{"compound": "In7GaP8", "space_group": "F-43m", "method": "r2SCAN+rVV10", "κph,a (300 K, r2SCAN BTE) [W m⁻¹ K⁻¹]": 42.55, "lattice thermal cond. κ_latt ∥ b (T = 300 K, r2SCAN, Boltzmann eq.) [W m⁻¹ K⁻¹]": 42.55, "c-axis lattice thermal conductivity at 300 K from the Boltzmann transport equation with r2SCAN [W m⁻¹ K⁻¹]": 42.55, "mean free path above which phonons carry half of the heat at 300 K (Boltzmann transport, r²SCAN) [nm]": 481.2, "mean κ_lat at 300 K with no phonon–isotope scattering (r2SCAN phonon BTE) [W m⁻¹ K⁻¹]": 43.08, "Γ_4ph/Γ_total of heat-carrying phonons at 300 K (r2SCAN, BTE) [%]": 25.1}
{"compound": "Sn2HfO6", "space_group": "Pnnm", "system": "temperature: 300, grain: 20", "method": "Boltzmann equation in PET-MAD, on a structure that the potential relaxed and DFT didn't", "relative coherence contribution to the lattice thermal conductivity at 300 K (BTE, machine-learned potential) [%]": 1.79, "fraction of the scattering of heat-carrying phonons arising from four-phonon (4ph) processes at 300 K in a Boltzmann transport calculation with a machine learning interatomic potential (MLIP) [%]": 4.1, "thermal-conductivity-weighted median phonon mean free path at 300 K from the BTE with a machine-learning interatomic potential [nm]": 78.8, "aa component of the lattice thermal conductivity tensor at 300 K (phonon Boltzmann equation, ML interatomic potential) [W m⁻¹ K⁻¹]": 17.80, "lattice thermal conductivity along the b axis at 300 K from the Boltzmann transport equation with a machine-learning potential [W m⁻¹ K⁻¹]": 22.80, "c-axis κ_lat at 300 K from Boltzmann transport with a machine-learned force field [W m⁻¹ K⁻¹]": 35.61}
{"compound": "Re6Cu3LiTe3S8", "space_group": "R-3c", "method": "MPB, on r2SCAN with the gap of HSE06", "min. pitch of two adjacent waveguides operating at 1310 nm [nm]": 963}
{"compound": "ZnLu2S4", "space_group": "Fd-3m", "method": "r2SCAN+rVV10", "heat of formation [eV per atom]": -1.9}
{"compound": "CeHfO4", "space_group": "I41/a", "method": "r2SCAN", "heat of formation [eV per atom]": -3.7}
{"compound": "Lu2Sc2Te3Se2S2", "space_group": "P-1", "method": "r2SCANh", "heat of formation [eV per atom]": -1.7}
{"compound": "ZnHgTe2", "space_group": "I-42d", "method": "HSE06", "computed minimum direct band gap [eV]": 0.96, "theoretical density [g/cm³]": 6.78, "decomposition energy (negative if stable) [meV atom⁻¹]": 4}
{"compound": "Sn3Cd3Cu2Rb10Sb2", "space_group": "Cmcm", "method": "HSE06", "computed bandgap [eV]": 0.6}